DFT results

When InNbTi2 [Fm-3m, no. 225] is calculated with rMS-RPBEl, the energy of formation is -0.14 eV per atom.
When GaInAs2 [R-3m] is calculated with PET-MAD-S 1.6 (machine-learned potential), the lowest optical phonon at the zone centre (negative if imaginary) is 48.54 cm⁻¹.